{"formula": "Nb5N6", "sg": "P63/mcm", "xc": "DFT-r2SCAN", "remark": "without LO-TO splitting", "highest-frequency Γ mode without LO–TO splitting [cm⁻¹]": 666}
{"formula": "MgCO3", "sg": "P321", "case": "at a temperature of 300 K", "xc": "DFT-r2SCAN", "50% quantile of the κ_L-weighted phonon frequency distribution for a 100 nm grain size [cm⁻¹]": 138, "90% quantile of the κ_L-weighted phonon frequency distribution for a 100 nm grain size [cm⁻¹]": 252}
{"formula": "CaCuMg30O32", "sg": "P4/mmm", "case": "at a temperature of 600 K", "xc": "DFT-r2SCAN", "median phonon MFP for thermal transport [nm]": 100, "median group velocity of heat-carrying phonons [km/s]": 6.1, "thermal-conductivity-weighted median phonon lifetime [ps]": 18}
{"formula": "Hf2ZrPt4Sb4", "sg": "I-42m", "xc": "DFT-r2SCAN", "remark": "signs depend on the cell's orientation", "electronic contribution to the electro-optic coefficient r41 [pm/V]": 2.77, "electronic contribution to the electro-optic coefficient r63 [pm/V]": 2.67}